Simulation summary

At the transition-state theory on rev-vdW-DF2//r2SCAN+rVV10 level, bis(cyclopentadienyl)dimethylhafnium adsorbed on a full inhibitor layer of acetylacetone (enol) (bound by Hacac + OH* → C5H7O2* + H2O; 3.3 per nm²) on amorphous HfO2 with 6.7 OH per nm² (1.19 nm² cell, gas at 10 Pa) (remark: not checked against measurements; one patch of a glass that a learned potential made; with estimated vibrations) shows a log10 of the fractional coverage of physisorbed or chemisorbed intact molecules in equilibrium with the gas at 250 °C, not counting reactions of -9.4.

At the r2SCAN meta-GGA level, Al0.67Sc0.33N, layered hexagonal, buckling suppressed by constraint, La dopant on 16.7% of cation sites (epitaxially strained to the (0001) plane of the wurtzite phase at -2% biaxial strain, single Al24Sc16La8N48 SQS) (remark: not checked against measurements) shows an a of 3.354 Å and a lattice parameter c of 5.143 Å.

According to DFT (PBEsol), cubic zinc-blende AlN with 16.7% of the cations substituted by Zn and 16.7% by Ti (fully relaxed, single Al32Zn8Ti8N48 SQS) (remark: not checked against measurements) has an energy relative to the wurtzite phase of 17.9 meV per formula unit.

At the HSE06 hybrid DFT level, substitutional nitrogen (N_Ge) in diamond-cubic Ge (at the measured lattice, charge 0, spin 1/2, about C3v symmetry, nucleus: N with 4 Ge at 2.10 to 2.13 Å, part of the defect, 2.12 Å from the atom with the most spin) (remark: probably depends on the cell's size; sensitive to the k-mesh) shows an a_iso(¹⁴N) of 194 MHz, a ¹⁴N dipolar HFCC A_dip (A∥ = A_iso + 2A_dip) of 0.59 MHz, a ¹⁴N NQCC of 0.16 MHz, an EFG asymmetry (V_xx − V_yy)/V_zz of 0.00, an integrated spin magnetization in the atom's Voronoi volume of 0.072 electrons and an integrated s spin density inside the atomic PAW sphere of 0.057 electrons.

According to r2SCAN meta-GGA, the Σ3 (11-1)/(-1-15)[1-10] asymmetric tilt grain boundary in rock-salt TaC (remark: not checked against measurements) has a work of separation relative to the crystal's relaxed free surfaces of 4.67 J/m2 and an energy per unit area to cleave the defect-free crystal along the boundary planes of 6.74 J/m2.

According to DFT-LDA, perovskite KNbO3 ((001) film at +2% biaxial strain, space group Amm2, pseudocubic axes a ≤ b, single domain at 0 K and fixed strain) (remark: the same calculation in r2SCAN+rVV10 missed its lab check; the cell is polar, so this may be a frozen ferroelectric's response) has a lowest principal value of the static dielectric constant κ of 20.9, a middle eigenvalue of ε_static of 31.2 and a largest eigenvalue of the static dielectric tensor of 78.3.

According to r2SCAN+rVV10//rev-vdW-DF2, the H-transfer step from adsorbed CHCHCHC to the Ni(111) surface, CHCHCHC* → CCHCHC* + H* (remark: not checked against measurements) has a reaction energy at infinite separation of the adsorbed species of -0.01 eV.

According to r2SCAN+rVV10, polar orthorhombic (Pca21) Hf0.5Zr0.5O2 with La on 12.5% of the cation sites and Nb on 12.5% of the cation sites (stress-free, one quasi-random Hf12Zr12La4Nb4O64 cell, uniform polarization reversal with oxygen crossing the cation planes, through Pbcm) (remark: this method missed its lab check; real films switch at far lower fields) has an intrinsic coercive field from the maximum slope of the switching path, forward of 12.5 MV/cm and an ideal coercive field from the steepest point of the switching energy profile, backward of 12.4 MV/cm.

According to r2SCAN-D4//ωB97X-D3(BJ), the gas-phase DEA channel Au(C2H4) + e⁻ → Au⁻ + C2H4 (remark: not checked against measurements) has a thermodynamic threshold energy at 0 K of -1.46 eV.

At the r2SCAN meta-GGA level, an unsupported 0.5-nm-thick nanosheet with (100) faces, made of Ta (Im-3m) (3-atomic-layer film with current flowing along [011] at 300 K) (remark: not checked against measurements) shows a ballistic conductance per unit width for a Fermi level shift of -0.2 eV of 7.99 G₀/nm, a ballistic conductance per unit width for a Fermi level shift of -0.1 eV of 7.60 G₀/nm, a ballistic conductance per unit width for a Fermi level shift of +0.1 eV of 5.94 G₀/nm and a ballistic conductance per unit width for a Fermi level shift of +0.2 eV of 4.57 G₀/nm.

According to DFT (PBEsol), Ni3Sn (P63/mmc) (DFT-r2SCAN optimised crystal structure) has a Fermi velocity averaged over the Fermi surface of 4.09 ×10⁵ m/s.

At the r2SCAN meta-GGA level, Si-doped Σ3 (112)[1-10] symmetric tilt grain boundary of fcc Ir (one segregated atom for every 0.72 nm² of boundary) (remark: this method missed its lab check) shows an energy change on moving the solute from a substitutional site in bulk Ir to the most stable segregation site of -0.50 eV.

According to r2SCAN meta-GGA, a tin substitutional on zinc paired with an aluminum substitutional on zinc (Sn_Zn–Al_Zn) in wurtzite ZnO (P63mc) (charge +1, atom: Sn with 4 O at 2.11 to 2.39 Å, part of the defect) has a Sn Bader charge q (ground state) of 1.54 e.

According to r2SCAN+rVV10 with HSE06 band edges, Cl on Se's site in wurtzite CdSe (P63mc) (in the growth that favours it most, with chemical potentials relative to the elements of -2.14 eV for Cl and -1.45 eV for Se) (remark: not checked against measurements) has a formation energy in the +1 charge state with the Fermi level at the valence band maximum of -0.95 eV and a formation energy ΔE_f with the Fermi level at the center of the bandgap of -0.16 eV.

At the r2SCAN+rVV10 level, an adatom of Si on free-standing monolayer 2H-MoTe2 (remark: the same atoms are lower as another defect; such values missed their lab check) shows a (-/0) level relative to the valence band maximum of 1.34 eV, a (-/0) level's depth below the conduction band minimum of -0.17 eV, a charge-state transition energy E(0/-1) on the absolute vacuum scale of -3.73 eV, a (2-/-) level relative to the valence band maximum of 1.73 eV, a (2-/-) level's depth below the conduction band minimum of -0.56 eV and a charge-state transition energy E(-1/-2) on the absolute vacuum scale of -3.34 eV.

At the r2SCAN+rVV10 on rescaled rev-vdW-DF2 geometries level, interstitial H in the Cu(110) subsurface (1.8 H atoms/nm², lowest-energy site 2.15–4.3 Å below the surface) (remark: the same calculation in rev-vdW-DF2 missed its lab check on pure metals) shows a reaction energy ΔE for 1/2 H2(g) → absorbed H (ΔE < 0 exothermic) of 0.45 eV and an energy relative to adsorbed H of 0.67 eV.